Calculated properties

| formula | symmetry | method | result |
|---|---|---|---|
| Sr2CeIrO6 | P2_1/c | DFT-r2SCAN | imaginary part of the interband dielectric function at 3 eV 2.5; imaginary part of the interband dielectric function at 5 eV 2.6 |
| Y2Sn3 | P4/m | DFT-r2SCAN | imaginary part of the interband dielectric function at 0.5 eV 75; imaginary part of the interband dielectric function at 0.75 eV 43; imaginary part of the interband dielectric function at 1 eV 40; imaginary part of the interband dielectric function at 1.25 eV 39; imaginary part of the interband dielectric function at 1.5 eV 34; imaginary part of the interband dielectric function at 2 eV 24 |
| YbPdGe2 | Immm | DFT-r2SCAN | imaginary part of the interband dielectric function at 3 eV 11; imaginary part of the interband dielectric function at 5 eV 8.6 |
| Mg4CuAg2 | R-3m | DFT-r2SCAN | imaginary part of the interband dielectric function at 0.5 eV 69; imaginary part of the interband dielectric function at 0.75 eV 72; imaginary part of the interband dielectric function at 1 eV 51; imaginary part of the interband dielectric function at 1.25 eV 25; imaginary part of the interband dielectric function at 1.5 eV 13; imaginary part of the interband dielectric function at 2 eV 10 |
| rock-salt TiN | Fm-3m | DFT-r2SCAN | imaginary part of the interband dielectric function at 3 eV 2.0; imaginary part of the interband dielectric function at 5 eV 6.1 |
| MnIrCuGa | F-43m | DFT-r2SCAN | imaginary part of the interband dielectric function at 3 eV 12; imaginary part of the interband dielectric function at 5 eV 9.0 |
| LaYB12 | P4/mmm | DFT-r2SCAN | imaginary part of the interband dielectric function at 3 eV 6.1; imaginary part of the interband dielectric function at 5 eV 9.4 |
| SrPd2Bi2 | P21/m | r²SCAN+rVV10 | imaginary part of the interband dielectric function at 0.5 eV 74; imaginary part of the interband dielectric function at 0.75 eV 48; imaginary part of the interband dielectric function at 1 eV 29; imaginary part of the interband dielectric function at 1.25 eV 20; imaginary part of the interband dielectric function at 1.5 eV 15; imaginary part of the interband dielectric function at 2 eV 8.6 |
| BaAgIn2Ga | I4mm | DFT-r2SCAN | imaginary part of the interband dielectric function at 3 eV 13; imaginary part of the interband dielectric function at 5 eV 3.8 |
| Sc3Cu2Ge4 | C2/m | DFT-r2SCAN | imaginary part of the interband dielectric function at 0.5 eV 37; imaginary part of the interband dielectric function at 0.75 eV 32; imaginary part of the interband dielectric function at 1 eV 24; imaginary part of the interband dielectric function at 1.25 eV 22; imaginary part of the interband dielectric function at 1.5 eV 23; imaginary part of the interband dielectric function at 2 eV 21 |
| Ca2IrGa2 | C2/c | DFT-r2SCAN | imaginary part of the interband dielectric function at 3 eV 7.8; imaginary part of the interband dielectric function at 5 eV 6.2 |
| Sc2Pd2Ag | C2/c | DFT-r2SCAN | imaginary part of the interband dielectric function at 0.5 eV 64; imaginary part of the interband dielectric function at 0.75 eV 49; imaginary part of the interband dielectric function at 1 eV 34; imaginary part of the interband dielectric function at 1.25 eV 24; imaginary part of the interband dielectric function at 1.5 eV 19; imaginary part of the interband dielectric function at 2 eV 13 |
| Rh14CuZn | P4/mmm | DFT-r2SCAN | imaginary part of the interband dielectric function at 0.5 eV 223; imaginary part of the interband dielectric function at 0.75 eV 147; imaginary part of the interband dielectric function at 1 eV 110; imaginary part of the interband dielectric function at 1.25 eV 72; imaginary part of the interband dielectric function at 1.5 eV 50; imaginary part of the interband dielectric function at 2 eV 27 |
| K3Os2P3 | P21/m | DFT-r2SCAN | imaginary part of the interband dielectric function at 3 eV 8.0; imaginary part of the interband dielectric function at 5 eV 4.8 |
| AuSn2 | Pnnm | DFT-r2SCAN | imaginary part of the interband dielectric function at 0.5 eV 28; imaginary part of the interband dielectric function at 0.75 eV 30; imaginary part of the interband dielectric function at 1 eV 26; imaginary part of the interband dielectric function at 1.25 eV 29; imaginary part of the interband dielectric function at 1.5 eV 44; imaginary part of the interband dielectric function at 2 eV 37 |
| Sc3Rh2Si4 | C2/m | DFT-r2SCAN | imaginary part of the interband dielectric function at 3 eV 12; imaginary part of the interband dielectric function at 5 eV 9.3 |
| Sr2AgAu3Sn4 | P-4m2 | DFT-r2SCAN | imaginary part of the interband dielectric function at 0.5 eV 65; imaginary part of the interband dielectric function at 0.75 eV 31; imaginary part of the interband dielectric function at 1 eV 20; imaginary part of the interband dielectric function at 1.25 eV 25; imaginary part of the interband dielectric function at 1.5 eV 13; imaginary part of the interband dielectric function at 2 eV 9.7 |
| Ca4PdPt3 | P4/mmm | DFT-r2SCAN | imaginary part of the interband dielectric function at 0.5 eV 63; imaginary part of the interband dielectric function at 0.75 eV 49; imaginary part of the interband dielectric function at 1 eV 55; imaginary part of the interband dielectric function at 1.25 eV 53; imaginary part of the interband dielectric function at 1.5 eV 30; imaginary part of the interband dielectric function at 2 eV 12 |
| Y2Rh4GaSi3 | P-4m2 | DFT-r2SCAN | imaginary part of the interband dielectric function at 3 eV 9.7; imaginary part of the interband dielectric function at 5 eV 7.2 |
| Rh5Zn2InB2 | P4/mbm | DFT-r2SCAN | imaginary part of the interband dielectric function at 0.5 eV 53; imaginary part of the interband dielectric function at 0.75 eV 41; imaginary part of the interband dielectric function at 1 eV 29; imaginary part of the interband dielectric function at 1.25 eV 20; imaginary part of the interband dielectric function at 1.5 eV 17; imaginary part of the interband dielectric function at 2 eV 17 |
| SrInSnBi | Pmmm | r²SCAN+rVV10 | imaginary part of the interband dielectric function at 3 eV 6.9; imaginary part of the interband dielectric function at 5 eV 4.9 |
| Sc4Pt2Cu | R-3m | DFT-r2SCAN | imaginary part of the interband dielectric function at 3 eV 6.7; imaginary part of the interband dielectric function at 5 eV 9.4 |
| Y5CTe5 | C2/m | r²SCAN+rVV10 | imaginary part of the interband dielectric function at 3 eV 8.0; imaginary part of the interband dielectric function at 5 eV 8.2 |
| Fe4Pt5Au | P4/mmm | DFT-r2SCAN | imaginary part of the interband dielectric function at 0.5 eV 44; imaginary part of the interband dielectric function at 0.75 eV 29; imaginary part of the interband dielectric function at 1 eV 20; imaginary part of the interband dielectric function at 1.25 eV 21; imaginary part of the interband dielectric function at 1.5 eV 25; imaginary part of the interband dielectric function at 2 eV 26 |